conversion of adsorbed 1,3-cyclohexadiene into cyclo[CH2CHCHCHCHCH]* and H* on Ru(0001) precovered with 11.8 F/nm², 1.02 nm² cell, chd: 1,3-cyclohexadiene
functional: harmonic transition-state theory on optB88-vdW//rev-vdW-DF2
remark: the same calculation in rev-vdW-DF2 missed its lab check on clean surfaces' barriers; includes a transfer of charge that depends on the cell, and is probably overstated; the barrier may be too low, as DFT didn't follow the whole path; may be too fast, as any rise to the separated fragments isn't counted
log10 of the forward rate constant in s⁻¹ (200 °C): 5.0
log10 of the forward rate constant in s⁻¹ (300 °C): 6.2
log10 of the forward rate constant in s⁻¹ (400 °C): 7.0

CH3CH(CH3)NCCH3 adsorbed on CoSi2(110) exposing both Co and Si atoms
functional: rev-vdW-DF2
net Bader charge on the adsorbate: -0.94 e
work function change on adsorption (one adsorbate per 1.21 nm²): -1.05 eV
highest harmonic wavenumber of the adsorbate: 3022 cm-1

clean GaAs(111)B-2×2, reaction H2O(g) → OH* + H* (dissociative adsorption) at two atoms of one trimer (bare As and bare As), 1.66 nm² cell
functional: transition-state theory on r2SCAN+rVV10
remark: this method missed its lab check on barriers
log10 of the rate of crossing the barrier in s⁻¹ (from the gas at 1 Torr, per free site, 400 °C): -13.6
log10 of the rate of crossing the barrier in s⁻¹ (from the gas at 1 Torr, per free site, 550 °C): -10.6
log10 of the rate of crossing the barrier in s⁻¹ (from the gas at 1 Torr, per free site, 700 °C): -8.4
log10 of the rate constant of crossing the barrier in s⁻¹ (from the adsorbed state, 400 °C): -6.5
log10 of the rate constant of crossing the barrier in s⁻¹ (from the adsorbed state, 550 °C): -3.2

the reaction NiCp(NO)* → Ni(Cp)* + NO* on Ni/Si-terminated NiSi(111) precovered with 2.6 N(CH3)2 per nm², 1.16 nm² cell
functional: harmonic transition-state theory on r2SCAN+rVV10//rev-vdW-DF2
remark: the same calculation in rev-vdW-DF2 missed its lab check on clean surfaces' barriers; the layer rearranges into a higher form than its reference, and a lower one may exist; an adsorbed state may be short-lived; may be too fast, as any rise to the separated fragments isn't counted
log10 of the forward rate constant in s⁻¹ (200 °C): 5.2
log10 of the forward rate constant in s⁻¹ (300 °C): 6.6
log10 of the forward rate constant in s⁻¹ (400 °C): 7.6

the aqueous cleavage of the Si-N bond of Si(CH2SiH3)(OH)2-NHSiH3 (a cluster model of SiCN) by H3PO4 with H3O⁺, 3 further explicit waters, etchant at 1 mol/L, its parts already together, associative path
functional: ωB97M-V/C-PCM//B3LYP-D4
remark: this method missed its lab check; in ωB97M-V/SMD it lies below a neighboring minimum, so is no barrier from that side
Gibbs energy of the second transition state relative to the separated reactants (Si-N breaks, 25 °C): 16.0 kJ/mol

α-AlF3(01-12) at its fivefold site, reaction Al* + 3 F* + 3 CF3COOH(g) → Al vacancy + Al(CF3COO)3(g) + 3 HF(g) at a top Al atom (originally bonded to 5 F), 1.92 nm² cell
functional: HSE06-D3(BJ)//r2SCAN+rVV10
remark: r2SCAN+rVV10 missed its lab check on which materials etch
overall reaction energy per atom removed: 5.19 eV

neutral-ligand loss channel Mn(OH)(Me-amd) + e⁻ → Mn(OH)⁻ + Me-amd for the isolated molecule, Me-amd: N,N'-dimethylacetamidinato
functional: r2SCAN-D4//ωB97X-D3(BJ)
remark: not checked against measurements
thermochemical threshold energy at 0 K: 2.85 eV

amorphous In-Ga-Zn oxide (In:Ga:Zn = 1:4:1), Ga atom (neighbours O at 1.83, 1.87, 1.88 and 1.90 Å; nearest metal In at 3.11 Å; 6.9 Å from the defect) at an O vacancy holding one H (charge 0; as H on metal; the missing O was bonded to 1 In and 2 Ga; nearest metals Ga at 1.7 Å, Ga at 2.1 Å, In at 3.0 Å, Ga at 3.2 Å and Ga at 3.3 Å)
functional: HSE06 on r2SCAN geometries
remark: a learned potential made the glass; it may ionize in a larger cell; this form is never the stable one in HSE06
net s spin on the atom (in its PAW sphere): 0.005 electrons
net p spin on the atom (in its PAW sphere): 0.003 electrons
net d spin on the atom (in its PAW sphere): 0.001 electrons

WS2, knocked-on tungsten atom, 2H polytype, bonded to 6 S, 150-atom supercell at 0 K, r2SCAN+rVV10 lattice, recoil along [-1 0.73 0.27 -0.02], 55° off a bond direction, passing 0.8 Å from the W atom 3.1 Å ahead
functional: r2SCAN molecular dynamics
greatest kinetic energy of any other atom (after a recoil of 6.91 eV): 0.4 eV
greatest kinetic energy of any other atom (after a recoil of 11.9 eV): 1.9 eV
greatest kinetic energy of any other atom (after a recoil of 17.2 eV): 4.2 eV
greatest kinetic energy of any other atom (after a recoil of 20.6 eV): 5.9 eV
greatest kinetic energy of any other atom (after a recoil of 24.8 eV): 8.1 eV
greatest kinetic energy of any other atom (after a recoil of 29.7 eV): 10.7 eV

ZrN (Fm-3m, #225), uniaxial deformation normal to the (111) planes, Poisson effect suppressed
functional: DFT-r2SCAN
remark: past the first instability in r2SCAN
distance between the Zr-N neighbours that the load stretches most (at 18% tensile strain): 2.438 Å
distance between the Zr-N neighbours that the load stretches most (at 21% tensile strain): 2.464 Å
distance between the Zr-N neighbours that the load stretches most (at 24% tensile strain): 2.490 Å
distance between the Zr-N neighbours that the load stretches most (at 27% tensile strain): 2.516 Å
distance between the Zr-N neighbours that the load stretches most (at 30% tensile strain): 2.543 Å
distance between the Zr-N neighbours that the load stretches most (at 33% tensile strain): 2.570 Å

hexagonal GaN, substitutional Cd impurity at the Ga site neighboring a substitutional Cd impurity at the Ga site, charge -1, spin 1/2, about Cs symmetry, nucleus: Ga with 4 N at 1.89 to 1.95 Å, 1.89 Å from the atom with the most spin, mean of 2 alike
functional: DD-PBE0 on HSE06 geometries
quadrupole coupling eQVzz/h of ⁶⁹Ga: 8.08 MHz
net spin on the atom (in its Voronoi cell): -0.004 electrons

BF3 adsorbed on the hydroxylated (010) surface of β-Ga2O3 bearing 5.8 terminal OH/nm² and 5.8 bridging OH/nm², 0.73 intact molecules per nm²
functional: HSE06-D3//r2SCAN+rVV10
remark: not checked against measurements; a bond of the surface opens
adsorption energy (negative if bound): -1.45 eV

antipolar orthorhombic ZrO2 (Pbca) with 3.12% N substitution on the anion sublattice and 1.56% compensating vacancies on the O sublattice, lattice-matched to the (111) plane of the polar phase at 0% biaxial strain, in its own lowest-energy orientation, Zr32O61N2 supercell
functional: r2SCAN+rVV10
remark: not checked against measurements
shortest edge of the pseudocubic cell: 5.043 Å
middle edge of the pseudocubic cell: 5.112 Å
longest edge of the pseudocubic cell: 5.259 Å

vacancy-compensated Sc-doped Pca2₁ HfO2, Sc on 6.25% of cation sites and vacancies on 1.56% of O sites, (001) film under +1% biaxial strain, one quasirandom Hf30Sc2O63 supercell, lowest of the unconstrained polarization-reversal paths found, 32 f.u. reversed
functional: HSE06 on r2SCAN+rVV10 geometries
remark: not checked against measurements; the path passes a structure below both polar states
switching barrier: 35.5 meV per formula unit

aqueous In(OH)2(H2O)-AsH2 + HF reaction (In–As cleavage, InAs cluster model), 6 additional explicit waters, etchant concentration 1 mol/L, via initial coordination of the entering group to the metal
functional: ωB97M-V/SMD//B3LYP-D4
remark: this method missed its lab check; includes the metal's uptake of water; the metal may hold too few waters
electronic energy of the reactant complex relative to the separated reactants: -122.0 kJ/mol
electronic energy of the first transition state relative to the separated reactants (H transfer): -19.8 kJ/mol
electronic energy of the first intermediate relative to the separated reactants (with the bond whole and no new group other than water on the metal): -59.8 kJ/mol
electronic energy of the second transition state relative to the separated reactants (In-F forms): -41.2 kJ/mol
electronic energy of the second intermediate relative to the separated reactants (with the bond whole and a new group other than water on the metal): -79.3 kJ/mol
electronic energy of the third transition state relative to the separated reactants (In-As breaks): -60.4 kJ/mol

CuInP2S6-type monolayer of CuBiP2S6 in its polar form, the polar form is taken with its dipole pointing up, in an applied vertical field D/ε0, positive upward, atoms held fixed, steps are vacuum above minus below, without the applied field's own drop
functional: DFT (LDA)
remark: not checked against measurements
electrostatic potential step at -2 V/nm: -788.6 mV
electrostatic potential step at -1 V/nm: -260.6 mV
electrostatic potential step at -0.4 V/nm: 56.0 mV
electrostatic potential step at 0 V/nm: 267.1 mV
electrostatic potential step at 0.4 V/nm: 478.2 mV
electrostatic potential step at 1 V/nm: 794.9 mV